Calculations on Ti2Mo2Ru (I4/mmm) with LDA yield an average DOS within approximately ±0.2 eV of the Fermi level of 0.495 states/eV per atom.
With PBEsol, we obtain for orthorhombic Mg<sub>2</sub>GaGe (Amm2) an average DOS within approximately ±0.2 eV of the Fermi level of 0.225 states/eV per atom, an average band velocity magnitude at E<sub>F</sub> of 8.101 10⁵ m/s, a shear modulus (VRH average) of 24.58 GPa, a Young's modulus (Voigt–Reuss–Hill average) of 64.26 GPa, a direction-averaged Drude plasma frequency of 4.785 eV and a bulk resistivity × MFP, directional mean of 20.31 10⁻¹⁶ Ω m².
Calculations on SnSeTe (P-3m1) with rVV10 yield an average DOS within approximately ±0.2 eV of the Fermi level of 0.664 states/eV per atom.
Calculations on hexagonal ordered Ti<sub>3</sub>In<sub>0.5</sub>Ga<sub>0.5</sub> (P-6m2) with r²SCAN+SOC yield an average DOS within approximately ±0.2 eV of the Fermi level of 0.814 states/eV per atom.
With PBEsol, we obtain for hexagonal YAgGa (P6<sub>3</sub>/mmc) an average DOS within approximately ±0.2 eV of the Fermi level of 0.578 states/eV per atom, a shear modulus (VRH average) of 47.41 GPa, a Young's modulus (Voigt–Reuss–Hill average) of 119.7 GPa, a direction-averaged Drude plasma frequency of 5.181 eV, an in-plane Drude plasma frequency of 4.337 eV and a c-axis Drude plasma frequency of 6.551 eV.
Calculations on HgMnSe2 (R3m) with optB88-vdW (remark: not the ground state) yield an average DOS within approximately ±0.2 eV of the Fermi level of 0.065 states/eV per atom, a near-E<sub>F</sub> spin polarization of 41.38 % and a maximum site-projected spin moment of 4.328 μ_B.
Calculations on tetragonal Au<sub>2</sub>In (I4/mmm) with PBEsol yield an average DOS within approximately ±0.2 eV of the Fermi level of 0.326 states/eV per atom, an average band velocity magnitude at E<sub>F</sub> of 11.24 10⁵ m/s, a shear modulus (VRH average) of 18.56 GPa, a Young's modulus (Voigt–Reuss–Hill average) of 52.78 GPa, an elastic tensor component C<sub>11</sub> of 113.4 GPa and an elastic tensor component C<sub>12</sub> of 97.52 GPa.
Calculations on cubic Ba<sub>2</sub>RuZnO<sub>6</sub> (Fm-3m) (under uniaxial strain of +2% in the [111] direction, other dimensions fixed) with PBEsol (remark: not the ground state) yield an average DOS within approximately ±0.2 eV of the Fermi level of 0.518 states/eV per atom, a near-E<sub>F</sub> spin polarization of 88.48 %, a maximum site-projected spin moment of 1.034 μ_B, a total energy per atom referenced to zero strain of 3.756 meV atom⁻¹ and a uniaxial stress σ (positive in tension) of 4.574 GPa.
Calculations on trigonal Ta<sub>4</sub>W<sub>2</sub>Ti<sub>3</sub> (P-3m1) (at the lattice parameters of Ta<sub>4</sub>W<sub>2</sub>Mo<sub>3</sub>) with HSE06 yield an average DOS within approximately ±0.2 eV of the Fermi level of 1.099 states/eV per atom.
Calculations on tetragonal HfZrMoRh (P4mm) (at 6 gigapascals) with r2SCAN yield an average DOS within approximately ±0.2 eV of the Fermi level of 0.773 states/eV per atom and an average band velocity magnitude at E<sub>F</sub> of 3.511 10⁵ m/s.
With r2SCAN, we obtain for tetragonal Hf<sub>3</sub>NbC<sub>2</sub>N<sub>2</sub> (P4mm) an average DOS within approximately ±0.2 eV of the Fermi level of 0.248 states/eV per atom.
Calculations on TiMoS3Se (P3m1) with r²SCAN+D3(BJ)+SOC yield an average DOS within approximately ±0.2 eV of the Fermi level of 0.345 states/eV per atom.
With rSCAN, we obtain for ScAlGa (Cmcm) (on the lattice of ScAlSi) an average DOS within approximately ±0.2 eV of the Fermi level of 0.470 states/eV per atom.
Calculations on tetragonal ZrTiPt<sub>2</sub>Cu<sub>2</sub>In<sub>2</sub> (P-4m2) with PBEsol yield an average DOS within approximately ±0.2 eV of the Fermi level of 0.420 states/eV per atom.
Calculations on ε-Ag<sub>3</sub>Sn (Pmmn) with r²SCAN+SOC yield an average DOS within approximately ±0.2 eV of the Fermi level of 0.252 states/eV per atom.
Calculations on hexagonal ZrC<sub>2</sub> (P6/mmm) with BEEF-vdW yield an average DOS within approximately ±0.2 eV of the Fermi level of 0.319 states/eV per atom and an average band velocity magnitude at E<sub>F</sub> of 8.038 10⁵ m/s.